Simulation summary

compound, functional, remark, refractive index at 1550 nm
melt-quenched amorphous S15Sb12Se54Si19, r²SCAN with HSE06's shift, a learned potential made the glass, 2.386
melt-quenched amorphous Ge10S20Sb28Se42, r²SCAN with HSE06's shift, a learned potential made the glass, 2.805
amorphous Ge32As20Se28Te20, r²SCAN with HSE06's shift, a learned potential made the glass, 3.584
melt-quenched amorphous As9Ge16Se68Si7, r²SCAN with HSE06's shift, a learned potential made the glass, 2.394
melt-quenched amorphous As29Se38Te33, r²SCAN with HSE06's shift, a learned potential made the glass, 3.490
melt-quenched amorphous As17Sb11Se29Te43, r²SCAN with HSE06's shift, a learned potential made the glass, 4.202
amorphous Ge40Sb11Se49, r²SCAN with HSE06's shift, a learned potential made the glass, 3.504
amorphous Ge37Sn13Te29Se21, r²SCAN with HSE06's shift, a learned potential made the glass, 4.448